Calculated properties

formula & system & method & remark & result \\
\hline
porous organosilicate glass (SiCOH) with two methyl groups to three Si (modelled as Si27C18O45H54) & reaction Si-O + HF → Si-F + H-O of one molecule with one Si-O bond, at one 1.64 Å bond picked for a low transition state, with the attacked Si bonded to 3 O and 1 C, and the leaving O to 2 Si at an angle of 128° to the bond & r2SCAN on r2SCAN+rVV10 geometries & the same calculation in r2SCAN+rVV10 missed its lab check on reaction energies; the glass is a bond-switching model & product-state energy with the free molecule plus empty glass as the zero of energy (negative = more stable) -0.65 eV \\
α-phase Al2O3(0001) surface after hydroxylation, with an areal density of bridging OH of 15.3 nm⁻² & reaction O-H* + Hf(NEt2)4 → O-Hf(NEt2)3* + HNEt2 (first ligand exchange), 1.37 nm² cell & ωB97M-V//r2SCAN+rVV10 & not checked against measurements; other bonds change too & ΔE_rxn from the separated reactants to the separated products -1.74 eV \\